Computed values

When Zr$_{2}$Ti$_{6}$Tc in No. 162 is calculated with DFT-r2SCAN, the crystallographic density D$_{x}$ is 5.73 g cm⁻³, the energy above the convex hull of competing phases is 141 meV per atom, the cohesive energy of the solid is 5.07 eV per atom and the electronic density of states at the Fermi level N(E$_{F}$) is 1.32 per eV per atom.
When Cs$_{2}$CdGeTe$_{4}$ in No. 121 is calculated with r2SCAN+rVV10, the crystallographic density D$_{x}$ is 5.28 g cm⁻³, the energy above the convex hull of competing phases is -2 meV per atom and the cohesive energy of the solid is 2.88 eV per atom.
We ran r2SCAN+rVV10 on ordered In$_{0.25}$Al$_{0.75}$As in No. 160 and found that its crystallographic density D$_{x}$ is 4.29 g cm⁻³, its energy above the convex hull of competing phases is 20 meV per atom and its cohesive energy of the solid is 3.79 eV per atom.
We ran DFT-r2SCAN on Ag$_{2}$CdSiO$_{4}$ in No. 82 and found that its crystallographic density D$_{x}$ is 6.56 g cm⁻³, its energy above the convex hull of competing phases is 73 meV per atom and its cohesive energy of the solid is 4.32 eV per atom.
When Ag2In2SeS3 in C2 is calculated with r2SCAN+rVV10, the crystallographic density D$_{x}$ is 5.15 g cm⁻³, the energy above the convex hull of competing phases is 5 meV per atom and the cohesive energy of the solid is 3.47 eV per atom.
We ran DFT-r2SCAN on LaAg$_{6}$In$_{6}$ in No. 125 and found that its crystallographic density D$_{x}$ is 8.34 g cm⁻³, its cohesive energy of the solid is 2.87 eV per atom and its electronic density of states at the Fermi level N(E$_{F}$) is 0.338 per eV per atom.
When Zr2GaC in P63/mmc is calculated with DFT-r2SCAN, the crystallographic density D$_{x}$ is 6.44 g cm⁻³, the energy above the convex hull of competing phases is 38 meV per atom, the cohesive energy of the solid is 6.28 eV per atom and the electronic density of states at the Fermi level N(E$_{F}$) is 0.30 per eV per atom.
We ran r2SCAN+rVV10 on Ac$_{4}$As$_{3}$ in No. 220 and found that its crystallographic density D$_{x}$ is 8.56 g cm⁻³, its energy above the convex hull of competing phases is 125 meV per atom, its cohesive energy of the solid is 4.90 eV per atom and its electronic density of states at the Fermi level N(E$_{F}$) is 0.92 per eV per atom.
We ran DFT-r2SCAN on Ta$_{8}$MoGa$_{2}$Sn in No. 66 and found that its crystallographic density D$_{x}$ is 14.32 g cm⁻³, its energy above the convex hull of competing phases is 113 meV per atom, its cohesive energy of the solid is 6.63 eV per atom and its electronic density of states at the Fermi level N(E$_{F}$) is 1.22 per eV per atom.
When KGeB6 in Cmce is calculated with DFT-r2SCAN, the crystallographic density D$_{x}$ is 2.91 g cm⁻³, the energy above the convex hull of competing phases is 181 meV per atom, the cohesive energy of the solid is 5.13 eV per atom and the electronic density of states at the Fermi level N(E$_{F}$) is 0.12 per eV per atom.
We ran DFT-r2SCAN on CaHf3N4 in Pm-3m and found that its crystallographic density D$_{x}$ is 10.93 g cm⁻³, its energy above the convex hull of competing phases is 95 meV per atom, its cohesive energy of the solid is 6.82 eV per atom and its electronic density of states at the Fermi level N(E$_{F}$) is 0.18 per eV per atom.
When BaPtBi in No. 187 is calculated with r2SCAN+rVV10, the crystallographic density D$_{x}$ is 9.75 g cm⁻³, the energy above the convex hull of competing phases is 10 meV per atom, the cohesive energy of the solid is 4.50 eV per atom and the electronic density of states at the Fermi level N(E$_{F}$) is 0.65 per eV per atom.
We ran DFT-PBEsol on CaZr$_{2}$N$_{3}$ in No. 164 and found that its crystallographic density D$_{x}$ is 5.84 g cm⁻³, its energy above the convex hull of competing phases is -13 meV per atom and its electronic density of states at the Fermi level N(E$_{F}$) is 0.20 per eV per atom.
When SiS2F12 in R-3 is calculated with r2SCAN+rVV10, the crystallographic density D$_{x}$ is 2.74 g cm⁻³, the energy above the convex hull of competing phases is 16 meV per atom and the cohesive energy of the solid is 3.78 eV per atom.
When TlPbZrTaO$_{6}$ in No. 160 is calculated with DFT-r2SCAN, the crystallographic density D$_{x}$ is 9.23 g cm⁻³, the energy above the convex hull of competing phases is 46 meV per atom and the cohesive energy of the solid is 6.13 eV per atom.
We ran DFT-r2SCAN on DyMnNi$_{4}$ in No. 216 and found that its crystallographic density D$_{x}$ is 9.27 g cm⁻³, its energy above the convex hull of competing phases is 13 meV per atom and its electronic density of states at the Fermi level N(E$_{F}$) is 0.81 per eV per atom.